Simulation summary

When the (11-20) face of La-Pd-Au-Ag compound LaPdAuAg (No. 160) (thickness t = 4.6 Å) is calculated with r2SCAN, the theoretical E_gap is 0.00 eV.

We ran PET-OMat-S (machine-learned potential) on SnVS3Se (No. 46) and found that its volume per atom is 23.2 A^3/atom.

When Ta7NbC8 (tantalum niobium carbide) (No. 166) is calculated with r2SCAN, the ΔE_f is -0.74 eV/atom.

We ran HSE12s on a (001) thin film of calcium hexafluorotitanate (CaTiF6) (thickness ≈ 8 Å, Cl substituted for the outermost F) and found that its ionization energy is 9.38 eV.

We ran PBEsol on the Rb3O4F(100) surface (No. 139) (thickness t = 6.1 Å) and found that its vacuum work function is 3.64 eV.

When ZrSn4S10 (zirconium tin sulfide) (No. 12) is calculated with HSE06+D3(BJ) (remark: doubtful), the CBM effective mass is 1.29 mₑ.

When Bi_Ni in awaruite (FeNi3) (1/24 substitution) is calculated with AM05, the D(E) averaged from about 0.4 eV below to about 0.4 eV above E_F is 0.986 states/eV per atom, the spin polarization near the Fermi level is -62.34 % and the max. atomic spin moment m_s is 2.868 Bohr magnetons.

We ran r2SCAN on Ga_In^0 (5-fold site) in Ca-Zn-In-Ga compound Ca2Zn4In3Ga (No. 115) (30 atoms/cell) and found that its D(E) averaged from about 0.4 eV below to about 0.4 eV above E_F is 0.340 states/eV per atom.

We ran r2SCAN+D3(BJ)-ATM on V_Sc^0 (site 3 of 3) in Sc8C5 (scandium carbide) (No. 12) (26-atom supercell, Sc-rich conditions) and found that its E_f is 4.55 eV.

When Nb substituting for Ta (11-fold site) in Ta5Cu4Ge4 (P-1) (1 in 10) is calculated with r2SCAN-L (remark: doubtful: it includes the strain energy of another functional's geometry), the substitutional energy is -0.35 eV.

We ran TM on an isolated sheet of ZrVTe4 (zirconium vanadium telluride) (No. 10) (2 ML) and found that its net spin moment is 0.23 μB/atom.

We ran HSE06 on the (0001) face of V-Cr-Mn compound V4Cr2Mn3 (No. 164) (thickness t = 14.9 Å) (remark: doubtful: it includes the strain energy of another functional's geometry) and found that its γ_surf is 3.71 J/m2.

When V_Ga^0 (next to 4 P) in Ga3InP3Sb (No. 6) (32 atoms/cell) is calculated with PBEsol, the theoretical widest DOS gap near the Fermi level E_F is 0.214 eV and the theoretical HOMO-LUMO gap is 0.000 eV.

We ran PBEsol on CsPS3 (Immm) and found that its theoretical E_gap is 1.75 eV.

When Pt8Sb (platinum antimonide) (No. 139) is calculated with PBEsol, the bulk elastic modulus is 256 GPa.

When the (110) surface of MgY2Au (P4/mmm) (7.8 Å film) is calculated with HISS+SOC, the theoretical E_gap is 0.00 eV.